Task: estimate the r²SCAN result for Ag in an interstitial position in ZnIn2GeN4 [I-42m] (remark: may include the filling of a band, with the framework broken).
Answer: binding energy of an extra silver atom to the host lattice -3.77 eV

Q: What does r²SCAN give for Ag in an interstitial position in SrGd2O4 [Pnma] (remark: with the framework broken)?
A: The binding energy of an extra silver atom to the host lattice is -5.57 eV.

Task: estimate the r²SCAN result for Ag in an interstitial position in Lu2W3O12 [Pbcn].
Answer: binding energy of an extra silver atom to the host lattice -2.55 eV, effective volume of one added silver atom 2.0 Å³ and net spin moment change of the simulation cell after inserting one silver atom 1 μ_B

Q: What does r²SCAN give for interstitial Ag in Ca2V2O7 [P-1]?
A: The binding energy of an extra silver atom to the host lattice is -2.62 eV, the effective volume of one added silver atom is 17.5 Å³ and the net spin moment change of the simulation cell after inserting one silver atom is 1 μ_B.

Q: What does r²SCAN give for interstitial Ag in spinel ZnGa2O4 [Fd-3m]?
A: The binding energy of an extra silver atom to the host lattice is -5.08 eV, the effective volume of one added silver atom is 39.2 Å³ and the net spin moment change of the simulation cell after inserting one silver atom is 0.00 μ_B.

Q: What does r²SCAN give for Ag in an interstitial position in SiO2 [C2/m]?
A: The binding energy of an extra silver atom to the host lattice is -2.63 eV, the effective volume of one added silver atom is -7.3 Å³ and the net spin moment change of the simulation cell after inserting one silver atom is 1 μ_B.